{"formula": "CaSrSbI", "sg": "Pmmm", "xc": "PET-OMAD-S (machine-learned potential)", "arithmetic mean of the Voigt and Reuss shear moduli [GPa]": 18.43, "polycrystalline Young's modulus (Hill) [GPa]": 46.46, "Poisson's ratio νH in the Hill approximation": 0.261, "polycrystalline longitudinal sound velocity [km/s]": 3.546, "S-wave velocity of the polycrystalline material [km/s]": 2.018, "elastic Debye temperature θD [K]": 205.1}
{"formula": "BeMgO2", "sg": "P3m1", "xc": "SevenNet-0 (machine-learned potential)", "arithmetic mean of the Voigt and Reuss shear moduli [GPa]": 47.98, "polycrystalline Young's modulus (Hill) [GPa]": 128.7, "C11 [GPa]": 191.7, "C12 [GPa]": 107.0, "C13 [GPa]": 87.07, "C33 [GPa]": 282.6}
{"formula": "In4Se3S", "sg": "P3m1", "xc": "SevenNet-l3i5+D3(BJ) (machine-learned potential)", "arithmetic mean of the Voigt and Reuss shear moduli [GPa]": 12.20, "polycrystalline Young's modulus (Hill) [GPa]": 32.27, "C11 [GPa]": 63.85, "C12 [GPa]": 32.52, "C13 [GPa]": 13.59, "C33 [GPa]": 40.89}
{"formula": "luzonite-type GaIn3As4", "sg": "P-43m", "xc": "GGA-PBE", "arithmetic mean of the Voigt and Reuss shear moduli [GPa]": 27.28, "polycrystalline Young's modulus (Hill) [GPa]": 69.50, "C11 [GPa]": 75.85, "C12 [GPa]": 38.84, "C44 [GPa]": 35.40, "Poisson's ratio νH in the Hill approximation": 0.274}
{"formula": "InAl5N2As4", "sg": "Pmm2", "xc": "SevenNet-l3i5 (machine-learned potential)", "remark": "doubtful: it relaxed to a cell whose proportions differ from the given one's by over 8%", "arithmetic mean of the Voigt and Reuss shear moduli [GPa]": 27.98, "polycrystalline Young's modulus (Hill) [GPa]": 75.47, "Poisson's ratio νH in the Hill approximation": 0.348, "hardness (Vickers, empirical estimate) [GPa]": 4.225, "polycrystalline longitudinal sound velocity [km/s]": 5.354, "S-wave velocity of the polycrystalline material [km/s]": 2.582}
{"formula": "HgCdS2", "sg": "P-4m2", "case": "at the lattice parameters of CdHgSe2", "xc": "GGA-PBEsol", "remark": "doubtful", "arithmetic mean of the Voigt and Reuss shear moduli [GPa]": 17.39, "polycrystalline Young's modulus (Hill) [GPa]": 43.84, "C11 [GPa]": 58.60, "C12 [GPa]": 10.22, "C13 [GPa]": 22.83, "C33 [GPa]": 45.40}
{"formula": "AlTi3N4", "sg": "P3m1", "xc": "PET-OMAD-S (machine-learned potential)", "arithmetic mean of the Voigt and Reuss shear moduli [GPa]": 78.35, "polycrystalline Young's modulus (Hill) [GPa]": 208.1, "C11 [GPa]": 322.2, "C12 [GPa]": 135.1, "C13 [GPa]": 159.4, "C33 [GPa]": 265.9}
{"formula": "Ga2CdPdCa", "sg": "P4/nmm", "xc": "MACE-MPA-0 (machine-learned potential)", "arithmetic mean of the Voigt and Reuss shear moduli [GPa]": 16.34, "polycrystalline Young's modulus (Hill) [GPa]": 44.36, "C11 [GPa]": 62.06, "C12 [GPa]": 37.95, "C13 [GPa]": 50.09, "C33 [GPa]": 80.68}
{"formula": "ZnCuMg2O4", "sg": "P4mm", "xc": "MACE-MPA-0 (machine-learned potential)", "arithmetic mean of the Voigt and Reuss shear moduli [GPa]": 63.83, "polycrystalline Young's modulus (Hill) [GPa]": 169.1, "C11 [GPa]": 290.5, "C12 [GPa]": 83.17, "C13 [GPa]": 137.8, "C33 [GPa]": 169.8}
{"formula": "Lu3C2I", "sg": "P-3m1", "xc": "PET-OMAD-S (machine-learned potential)", "arithmetic mean of the Voigt and Reuss shear moduli [GPa]": 65.24, "polycrystalline Young's modulus (Hill) [GPa]": 156.3, "C11 [GPa]": 193.6, "C12 [GPa]": 37.56, "C13 [GPa]": 36.23, "C33 [GPa]": 169.6}
{"formula": "ZnHgCdS3", "sg": "P3m1", "xc": "Stillinger-Weber (force field)", "arithmetic mean of the Voigt and Reuss shear moduli [GPa]": 32.72, "polycrystalline Young's modulus (Hill) [GPa]": 85.98, "C11 [GPa]": 127.5, "C12 [GPa]": 53.31, "C13 [GPa]": 50.87, "C33 [GPa]": 127.8}
{"formula": "AlGaW6", "sg": "Pm-3", "xc": "PET-OMat-S (machine-learned potential)", "arithmetic mean of the Voigt and Reuss shear moduli [GPa]": 115.8, "polycrystalline Young's modulus (Hill) [GPa]": 301.2, "C11 [GPa]": 472.1, "C12 [GPa]": 141.3, "C44 [GPa]": 90.95}
{"formula": "open-framework Si (Si24)", "xc": "SCC-DFTB (tight binding)", "arithmetic mean of the Voigt and Reuss shear moduli [GPa]": 49.57, "polycrystalline Young's modulus (Hill) [GPa]": 124.5, "Poisson's ratio νH in the Hill approximation": 0.256, "hardness (Vickers, empirical estimate) [GPa]": 7.485, "polycrystalline longitudinal sound velocity [km/s]": 8.444, "experiment": "Si (Fd-3m): shear modulus 67 GPa (polycrystal, 298 K), Young's modulus 165 GPa (bulk), Poisson's ratio 0.279, microindentation hardness 11.27 GPa, longitudinal speed of sound 9.2 km/s"}
{"formula": "Ta3SbN4O4", "sg": "Cm", "xc": "CHGNet 0.3.0 (machine-learned potential)", "arithmetic mean of the Voigt and Reuss shear moduli [GPa]": 46.16, "polycrystalline Young's modulus (Hill) [GPa]": 127.3, "Poisson's ratio νH in the Hill approximation": 0.379, "polycrystalline longitudinal sound velocity [km/s]": 5.513, "S-wave velocity of the polycrystalline material [km/s]": 2.433, "elastic Debye temperature θD [K]": 339.9}
{"formula": "AgIrRu2", "sg": "Pmm2", "xc": "PET-OMAD-S (machine-learned potential)", "arithmetic mean of the Voigt and Reuss shear moduli [GPa]": 96.10, "polycrystalline Young's modulus (Hill) [GPa]": 256.6, "Poisson's ratio νH in the Hill approximation": 0.335, "polycrystalline longitudinal sound velocity [km/s]": 5.148, "S-wave velocity of the polycrystalline material [km/s]": 2.563, "elastic Debye temperature θD [K]": 353.1}
{"formula": "AlScIn2N4", "sg": "Cm", "xc": "PET-OMat-S (machine-learned potential)", "arithmetic mean of the Voigt and Reuss shear moduli [GPa]": 60.63, "polycrystalline Young's modulus (Hill) [GPa]": 158.4, "Poisson's ratio νH in the Hill approximation": 0.307, "polycrystalline longitudinal sound velocity [km/s]": 6.458, "S-wave velocity of the polycrystalline material [km/s]": 3.410, "elastic Debye temperature θD [K]": 468.3}
{"formula": "SeSi3O8", "sg": "C2", "xc": "MACE-MPA-0 (machine-learned potential)", "arithmetic mean of the Voigt and Reuss shear moduli [GPa]": 32.38, "polycrystalline Young's modulus (Hill) [GPa]": 67.16, "Poisson's ratio νH in the Hill approximation": 0.037, "polycrystalline longitudinal sound velocity [km/s]": 5.021, "S-wave velocity of the polycrystalline material [km/s]": 3.481, "elastic Debye temperature θD [K]": 456.1}
{"formula": "La2AlRuO6", "sg": "R-3", "xc": "SevenNet-0 (machine-learned potential)", "arithmetic mean of the Voigt and Reuss shear moduli [GPa]": 41.04, "polycrystalline Young's modulus (Hill) [GPa]": 114.2, "Poisson's ratio νH in the Hill approximation": 0.391, "polycrystalline longitudinal sound velocity [km/s]": 5.750, "S-wave velocity of the polycrystalline material [km/s]": 2.434, "elastic Debye temperature θD [K]": 357.6}
{"formula": "4H-ZnS", "sg": "P63mc", "case": "started as P63mc", "xc": "MACE-MPA-0 (machine-learned potential)", "arithmetic mean of the Voigt and Reuss shear moduli [GPa]": 30.82, "polycrystalline Young's modulus (Hill) [GPa]": 80.56, "energy per atom referenced to the R3m structure [meV/atom]": -0.93, "experiment": "ZnS (phase not stated): Young's modulus 74.5 GPa; ZnS (sphalerite, F-43m): shear modulus 32.3 GPa (isotropic polycrystal average)"}
{"formula": "Al2GaSb2As", "sg": "P3m1", "xc": "GGA-PBE", "arithmetic mean of the Voigt and Reuss shear moduli [GPa]": 30.67, "polycrystalline Young's modulus (Hill) [GPa]": 76.79, "C11 [GPa]": 96.96, "C12 [GPa]": 33.00, "C13 [GPa]": 24.98, "C33 [GPa]": 104.5}
{"formula": "HfCoNi2Si4", "sg": "Pm", "xc": "SevenNet-l3i5 (machine-learned potential)", "arithmetic mean of the Voigt and Reuss shear moduli [GPa]": 51.01, "polycrystalline Young's modulus (Hill) [GPa]": 139.0}
{"formula": "Zn2Hg2STe3", "sg": "Pm", "xc": "Stillinger-Weber (force field)", "arithmetic mean of the Voigt and Reuss shear moduli [GPa]": 17.26, "polycrystalline Young's modulus (Hill) [GPa]": 46.99, "Poisson's ratio νH in the Hill approximation": 0.361, "polycrystalline longitudinal sound velocity [km/s]": 3.382, "S-wave velocity of the polycrystalline material [km/s]": 1.575, "elastic Debye temperature θD [K]": 173.4}
{"formula": "AlN", "sg": "Fm-3m", "xc": "GGA-PBE", "arithmetic mean of the Voigt and Reuss shear moduli [GPa]": 216.0, "polycrystalline Young's modulus (Hill) [GPa]": 504.8, "C11 [GPa]": 428.4, "C12 [GPa]": 166.3, "C44 [GPa]": 302.1, "experiment": "AlN (P63mc): shear modulus 131 GPa, Young's modulus 310 GPa (ceramic, 99.8% pure)"}
{"formula": "Co2AlGa", "sg": "Fm-3m", "case": "on the lattice of Co2MnGa", "xc": "PET-OMat-S (machine-learned potential)", "arithmetic mean of the Voigt and Reuss shear moduli [GPa]": 85.79, "polycrystalline Young's modulus (Hill) [GPa]": 224.0, "C11 [GPa]": 251.0, "C12 [GPa]": 162.7, "C44 [GPa]": 133.6, "Poisson's ratio νH in the Hill approximation": 0.306}